Calculated properties

Measurements on BiFeO3 (perovskite) find a saturation moment per atom of 0.01 μB (in a saturating field, 5 K, weak ferromagnetism of canted antiferromagnet, epitaxial film, SQUID magnetometry). BiFeO3 in #6 was studied in TM (remark: not the ground state), where its magnetic moment equals 1.00 μB/atom.
Within B3LYP+SOC, Na2BaSnCl6 in #146 is found to have a bulk modulus of 17 GPa.
Within r²SCAN+D3(BJ), ZrSn2Se6 in #12 is found to have a computed band gap of 0.32 eV.
V3Te4 in P63/m was studied in PBEsol, where its elastic constant C33 equals 116.0 GPa, its elastic constant C44 equals 61.20 GPa, its Poisson's ratio (Hill average) equals 0.246, its longitudinal speed of sound in a polycrystal equals 4.068 km/s, its transverse speed of sound in a polycrystal equals 2.361 km/s and its elastic Debye temperature equals 277.2 K.
La4Ga2Si5Ge in #5 was studied in PBEsol, where its density of states within about 0.4 eV of the Fermi level equals 0.423 states/eV per atom, its highest zone-centre vibration of the computed cell equals 419.9 cm⁻¹ and its energy of mixing from La2GaSi3 and La2GaGe3 in the Imm2 structure equals 1.944 meV/atom.
Within LDA, ordered Cd0.75Mg0.25Se in #121 is found to have a volume of 27.1 Å³/atom.
Within PET-OMat-S (machine-learned potential), Sc2Ag2C in R-3m is found to have a shear modulus (Hill average) of 34.21 GPa, a Young's modulus (Hill average) of 89.88 GPa, an elastic constant C11 of 131.4 GPa, an elastic constant C12 of 52.84 GPa, an elastic constant C13 of 53.39 GPa and an elastic constant C33 of 142.1 GPa.
Within PET-OMAD-S (machine-learned potential), ordered AlP0.6Sb0.4 in #44 (remark: without LO-TO splitting) is found to have a highest zone-center phonon of 424 cm-1.